Calculated properties

Bi substituting for Sb in SrAg4Sb2 in R-3m (1 in 8) was studied in PBEsol, where its substitution energy equals 0.4 eV.

Within rVV10, substitutional antimony on the tellurium site (Sb_Te) (site 2 of 4) in W3TaSe4Te4 in #156 (site fraction 1/12) is found to have a substitution energy of 1.1 eV.

Substitutional gold on the cadmium site (Au_Cd) in cubic cadmium telluride (site fraction 1/16) was studied in PBEsol, where its computed widest gap near the Fermi level equals 0.468 eV and its computed gap between filled and empty levels equals 0.000 eV. In experiments on undoped CdTe (F-43m), the band gap is 1.44 eV (298 K).

Within PBEsol, WTiO5 in #31 is found to have a shear modulus (Hill average) of 53.63 GPa and a Young's modulus (Hill average) of 143.9 GPa.

Al substituting for Ge in SiGe in Iba2 (1 in 16) was studied in r2SCAN, where its density of states within about 0.4 eV of the Fermi level equals 0.114 states/eV per atom.

CuAgLa2Sb4 in #115 was studied in PBE, where its volume equals 26 Å³/atom.

Within PBE+D3(BJ), a neutral tungsten vacancy (V_W) (site 2 of 2) in MoW2TaS8 in #156 (36-atom supercell, referenced to the pure elements) is found to have a formation energy of 6.0 eV.

Within PBE, a neutral N vacancy (site 2 of 8) in SnGe3Si2N8 in Pm (28-atom cell) (remark: doubtful) is found to have a net spin moment of the cell of 0.110 μB and a largest spin moment on one atom of 0.026 μB.